At the optB88-vdW//PBE0-D3(BJ) level, the gas-phase reaction Al(iPr-amd)(CH3)2 → Al(iPr-amd) + C2H6 (iPr-amd: N,N'-diisopropylacetamidinate) (remark: not checked against measurements) shows a reaction enthalpy at 298 K of 180.7 kJ/mol. According to r²SCAN+rVV10//PBE0-D3(BJ), the gas-phase reaction Al(N(CH3)2)2(acac) → Al(N(CH3)2)(acac) + N(CH3)2 (acac: acetylacetonate) (remark: not checked against measurements) has a reaction enthalpy at 298 K of 339.5 kJ/mol. At the CCSD(T)//ωB97X-D3(BJ) level, the gas-phase reaction ScBr3 + HCl → ScBr2Cl + HBr (remark: the same calculation in ωB97M-V missed its lab check on transition metals' reaction enthalpies) shows an enthalpy of reaction at 298 K of 2.6 kJ/mol. At the ωB97M-V//ωB97X-D3(BJ) level, the gas-phase reaction Hf(CH3)2Cp2 + SiH(OSiH3)3 → HfH(CH3)2Cp + Si(OSiH3)3(cyclo[CHCHCHCHCH]) (second reactant: a molecular model of a hydride; surface modeled: silica) (remark: not checked against measurements) shows an enthalpy of reaction at 298 K of 166.3 kJ/mol, a Gibbs free energy of reaction at 100 °C and 1 bar of 152.5 kJ/mol, a Gibbs free energy of reaction at 200 °C and 1 bar of 149.0 kJ/mol, a Gibbs free energy of reaction at 300 °C and 1 bar of 145.6 kJ/mol and a Gibbs free energy of reaction at 400 °C and 1 bar of 142.0 kJ/mol. At the r²SCAN-D4//ωB97X-D3(BJ) level, the homogeneous gas reaction ZrCl4 + SiCl3 → ZrCl3 + SiCl4 (abstraction route) (remark: the same calculation in ωB97M-V missed its lab check on transition metals' reaction enthalpies) shows an enthalpy of reaction at 298 K of 38.3 kJ/mol. At the CCSD(T)//ωB97X-D3(BJ) level, the homogeneous gas reaction SiH2Cl2 + SiH3 → SiH2Cl + SiH3Cl (abstraction route) shows an enthalpy of reaction at 298 K of 8.8 kJ/mol. According to ωB97M-V//ωB97X-D3(BJ), the oxidative addition of CH3CH2I to Rh(acac)(CO) to form Rh(C2H5)(acac)I(CO) in the gas phase (acac: acetylacetonate) (remark: this method missed its lab check on transition metals' reaction enthalpies) has an enthalpy of reaction at 298 K of -158.4 kJ/mol, a Gibbs free energy of reaction at 100 °C and 1 bar of -88.8 kJ/mol, a Gibbs free energy of reaction at 200 °C and 1 bar of -69.5 kJ/mol, a Gibbs free energy of reaction at 300 °C and 1 bar of -50.3 kJ/mol and a Gibbs free energy of reaction at 400 °C and 1 bar of -31.1 kJ/mol. At the r²SCAN-D4//PBE0-D3(BJ) level, the gas-phase reaction Sn(tBu)(NMe2)3 + H2O → Sn(tBu)(NMe2)2(OH) + HNMe2 (remark: not checked against measurements) shows a reaction enthalpy at 298 K of -36.7 kJ/mol. According to r²SCAN+rVV10//PBE0-D3(BJ), the gas-phase reaction Ir(CH2CHCH2)(CO)3 → Ir(CO)3 + CH2CHCH2 (remark: not checked against measurements) has a reaction enthalpy at 298 K of 248.8 kJ/mol. At the r²SCAN-D4//PBE0-D3(BJ) level, the gas-phase reaction cyclo[C(CH2CH3)CH2CH2CH2CH2CH] → cyclo[C(CH2)CH2CH2CH2CH2CH] + CH3 shows a reaction enthalpy at 298 K of 275.0 kJ/mol. According to PW6B95-D3(BJ)//ωB97X-D3(BJ), the homogeneous gas reaction ScCl3 + CH3 → ScCl2 + CH3Cl (abstraction route) (remark: the same calculation in ωB97M-V missed its lab check on transition metals' reaction enthalpies) has an enthalpy of reaction at 298 K of 141.5 kJ/mol. At the ωB97M-V//PBE0-D3(BJ) level, the gas-phase reaction WH2Cp2 → WH2Cp + Cp (remark: not checked against measurements; unsure, as CCSD(T) disagrees; a ground state's spin is unsure) shows a reaction enthalpy at 298 K of 517.8 kJ/mol.